At the HISS level, the Mn_Ge defect in orthorhombic Cu2GeS3 (copper germanium sulfide) in #44 (site fraction 1/5) shows a total magnetic moment per cell of 3.637 Bohr magnetons and a largest single-site spin moment (m_max) of 4.237 Bohr magnetons. At the PBEsol level, the (11-20) surface plane of rhombohedral NiCu3Al in #160 (5.2 Å thick film) shows a surface formation energy of 1.76 J/m². According to HISS, the Rh_i⁰ defect in tetragonal SrRhGe2Si in #107 (simulation box of 25 atoms) has a DOS near E_F (about ±0.4 eV) of 0.319 states/eV per atom. At the MACE-MPA-0 (machine-learned potential) level, a neutral Co vacancy (site 1 of 3) in Co3Ni5 in Pmm2 (32-atom cell, Co-rich) shows an energy of formation of 1.64 eV. At the PET-OMAD-S (machine-learned potential) level, a neutral Li interstitial in SrPb2O2Cl2 in C2/m (28-atom cell, from the pure elements) (remark: doubtful: it includes the strain energy of another functional's geometry) shows an energy of formation of -0.83 eV. At the PET-OMAD-S (machine-learned potential) level, the (100) surface plane of orthorhombic ordered In0.8Ga0.2Te0.8Se0.2 in #44 (4.3 Å thick film) shows a surface formation energy of 0.29 J/m². At the PBEsol level, the (10-11) surface of Fe8Al3 in R-3m (6.9 Å film) shows a work function of 4.18 eV. At the MACE-MPA-0 (machine-learned potential) level, orthorhombic HfAg7Au in #44 shows a bulk modulus of 91 GPa. According to r²SCAN, the Cu_Ru defect in rhombohedral Sc4Ru2PdGa in #166 (site fraction 1/8) has an a of 4.592 angstrom, a lattice parameter c of 22.63 angstrom, an average of the 8 shortest interatomic distances from the doping site of 2.835 angstrom and an atomic volume change ΔΩ/Ω_0 of 0.420 %. According to PBEsol, the I_S defect (site 1 of 2) in a sheet of Pt3TeS4Se (site fraction 1/16) has a substitution energy of 0.67 eV. According to TM, the (11-20) surface plane of trigonal KGeO6I in #149 (10.1 Å thick film) has a CBM depth below vacuum of 5.03 eV. According to HSE06, the (001) surface plane of orthorhombic Nb3WMo2 in #74 (6.8 Å thick film) (remark: doubtful: it includes the strain energy of another functional's geometry) has a surface formation energy of 3.10 J/m². According to HSE06, RuNi3Al4 in Cmmm has a DOS near E_F (about ±0.4 eV) of 0.299 states/eV per atom. At the PBEsol level, an ultrathin sheet of ordered GaTe0.5S0.5 shows an electron effective mass of 0.22 m₀. According to PBEsol, the Sr_Ca defect (site 1 of 2) in monoclinic Ca4SmB3O10 in #8 (site fraction 1/8) has an a of 8.104 angstrom, a unit cell dimension b of 16.04 angstrom, a lattice parameter c of 3.560 angstrom, an average of the 6 shortest interatomic distances from the doping site of 2.472 angstrom and an atomic volume change ΔΩ/Ω_0 of 1.691 %. At the r²SCAN level, the V_S⁰ defect in orthorhombic ordered W0.75Mo0.25S0.5Te1.5 in #25 (24-atom supercell, referenced to the pure elements) (remark: doubtful: it includes the strain energy of another functional's geometry) shows an energy of formation of 3.64 eV. At the r2SCAN+SOC level, the (100) surface plane of orthorhombic Ta2VRu5 in #55 (10.7 Å thick film) (remark: doubtful: it includes the strain energy of another functional's geometry) shows a surface formation energy of 3.13 J/m². According to r²SCAN, Cs2K4IBr5 in Cmmm has a crystallographic density D_x of 3.030 g/cm³, an average nearest-neighbour interatomic distance of 3.335 angstrom, an a of 7.089 angstrom, a unit cell dimension b of 20.69 angstrom, a lattice parameter c of 7.089 angstrom and an avg. distance from Br to its 6 NNs of 3.504 angstrom. At the r²SCAN level, the V_Al⁰ defect in tetragonal CaAg2AlS4 in #121 (32-atom supercell, referenced to the pure elements) shows an energy of formation of 5.83 eV. At the LAK level, a sheet of SnBiSbTe4 in P2/m (2 layers) (remark: doubtful: the k-points may have missed a band edge, or a crossing of bands) shows a CBM depth below vacuum of 4.02 eV. At the PBEsol level, the (10-10) surface of PdNiGe in P-62m (16.1 Å film) shows a DOS near E_F (about ±0.2 eV) of 0.361 states/eV per atom. At the PBEsol level, tetragonal CaNi4Sn6 in #121 shows a ΔH_f of -0.33 eV per atom. According to vdW-DF-cx, MoNiP in Pnma has a DOS near E_F (about ±0.4 eV) of 0.754 states/eV per atom. According to PET-MAD-S 1.6 (machine-learned potential), a neutral Nb vacancy (next to 4 Nb and 4 V) in Nb3V in Fm-3m (32-atom cell, V-rich) has an energy of formation of 3.01 eV. According to AM05, the (010) surface plane of monoclinic InAl2As3 in #9 (6.2 Å thick film) has an ionization potential of 5.10 eV. At the r²SCAN level, tetragonal NbRu2Fe in #123 shows an a of 3.116 angstrom and a lattice parameter c of 6.011 angstrom. At the rev-vdW-DF2 level, Cd substituting for In (3-fold site) in Ba2AgIn2 in C2/m (1 in 12) (remark: doubtful: it includes the strain energy of another functional's geometry) shows a substitution energy of 0.30 eV. According to optB88-vdW, monoclinic PtSTe in #6 has a DOS near E_F (about ±0.4 eV) of 0.347 states/eV per atom. According to HSE06, the (100) surface plane of monoclinic Ba2MgB2S6 in #12 (5.0 Å thick film) has a theoretical minimum direct energy gap of 3.180 eV. According to r²SCAN, the Ge_Sn defect in NiAs-type PtSn (x_Ge = 12.5%) has an a of 4.097 angstrom, a lattice parameter c of 5.464 angstrom, an average of the 6 shortest interatomic distances from the doping site of 2.647 angstrom and an atomic volume change ΔΩ/Ω_0 of -2.059 %. At the HSE06 level, orthorhombic AgRh3NiPt4 in #42 (remark: doubtful) shows an atomic volume of 14.7 Å³ per atom. At the r²SCAN level, rhombohedral Na2ZrTeO6 in #148 shows an a of 5.521 angstrom and a lattice parameter c of 13.61 angstrom.